LDA predicts that tetragonal Au2Cu2SnSb in #107 has a density of states within about 0.4 eV of the Fermi level of 0.331 states/eV per atom.

r2SCAN gives a neutral Sb vacancy (site 2 of 5) in In5Ga2As2Sb5 in R3m (42-atom cell) a density of states within about 0.4 eV of the Fermi level of 0.205 states/eV per atom.

SG4 gives rhombohedral In3Te4 in #166 a density of states within about 0.4 eV of the Fermi level of 0.263 states/eV per atom.

HSE06 predicts that a substitutional sodium impurity at the strontium site (site 2 of 3) in trigonal Sr3Mn2FeO9 in #156 (substituted fraction x = 1/9) has a density of states within about 0.4 eV of the Fermi level of 0.095 states/eV per atom, a spin polarisation near the Fermi level of 45.01 %, a net spin moment of the cell of 11 μB and a largest spin moment on one atom of 3.257 μB.